Simulation summary

dried amorphous SiO2, with strained, exposed Si and 1.4 free OH per nm², C atom (bonded to 3 H and N; C-N 1.45 Å; one of 3 alike) of intact adsorbed Hf(NEtMe)4, coverage 0.69 per nm²; r2SCAN+rVV10 (remark: one small patch, and a learned potential made the glass; the surface is metastable, as it has a lower form; at best metastable, as a reacted form is lower); smallest bond length d(C–H): 1.08 Å; longest C–H bond length: 1.10 Å; height h above the top non-H atom of the adsorbate-free slab: 3.7 Å
O-covered Mo(110) (0.50 ML, threefold sites, 2×1), C atom (bonded to 3 H and C) of intact adsorbed BuSH, surface concentration Γ = 0.89 nm⁻²; r2SCAN+rVV10 (remark: at best metastable, as a reacted form is lower); smallest bond length d(C–H): 1.09 Å; longest C–H bond length: 1.10 Å; bonded C–C distance: 1.52 Å; height h above the top non-H atom of the adsorbate-free slab: 2.7 Å